According to LAK on r²SCAN geometries, an In atom (neighbours O at 2.05, 2.11, 2.13, 2.17, 2.42 and 2.43 Å; nearest metal Ga at 3.10 Å; 5.82 Å from the defect) at an O vacancy holding one H (charge 0; as H on metal; the missing O was bonded to 2 In, 1 Ga and 1 Zn; nearest metals Zn at 1.9 Å, Ga at 1.9 Å, In at 2.0 Å, In at 2.4 Å and Zn at 3.2 Å) in amorphous InGaZnO4 (cooled at 3 K/ps) (remark: not checked against measurements; a learned potential made the glass; it may ionize in a larger cell; the isotropic part lacks core polarization; this form is never the stable one in HSE06) has an isotropic hyperfine parameter a for In-115 of 57.9 MHz, a principal value of A(¹¹⁵In) with the smallest magnitude of 54.2 MHz, an intermediate-magnitude principal value of the ¹¹⁵In hyperfine tensor of 54.7 MHz and a largest-magnitude principal value of the ¹¹⁵In hyperfine tensor of 64.6 MHz.